| Formula | System | Method | Remark | Result |
|---|---|---|---|---|
| a-In–Ga–Zn–O with cation ratio In:Ga:Zn = 1:1:2 | O atom (neighbours Zn at 1.94 Å (which has 4 O), Zn at 1.94 Å (4 O), Zn at 2.00 Å (4 O), In at 2.25 Å (5 O)), quenched structure 1, no defects | LAK ΔSCF on r²SCAN geometries | not checked against measurements; a learned potential made the glass | core-level O 1s binding-energy shift (relative to its element's mean in the defect-free film) -0.29 eV |
| hydroxylated α-Al$_2$O$_3$(0001) surface with 15.3 bridging OH groups per nm² | O atom (in C2H6AlO3; bonded to O and Al; accepting an H bond from O) of the adsorbed product of the step O-AlMe2* + O3 → O-AlMe(OOOMe)* (earlier: AlMe3 monomer binds at O-H and loses Me as CH4), adsorbed at an areal density of 0.73/nm² | HSE06 ΔSCF on r²SCAN+rVV10 geometries | not checked against measurements; the product may have lower forms | core-level O 1s binding-energy shift (relative to O bonded to O in gaseous O3) -5.77 eV |